tetragonal ZrFeRu2C (No. 123) / r2SCAN / Drude plasma frequency: 3.53 eV / root-mean-square Fermi velocity: 5.12 ×10⁵ m/s / resistivity–mean free path product (ρλ): 20.9 ×10⁻¹⁶ Ω m² / lowest plasma frequency ωp: 2.95 eV / plasma frequency along the direction where it is highest: 4.46 eV / ρλ along the most favorable axis: 13.6 ×10⁻¹⁶ Ω m²
orthorhombic ScMg5Pt6 (No. 65) / r2SCAN / Drude plasma frequency: 5.89 eV / root-mean-square Fermi velocity: 9.73 ×10⁵ m/s / resistivity–mean free path product (ρλ): 14.2 ×10⁻¹⁶ Ω m² / lowest plasma frequency ωp: 4.80 eV / plasma frequency along the direction where it is highest: 7.28 eV / ρλ along the most favorable axis: 9.35 ×10⁻¹⁶ Ω m²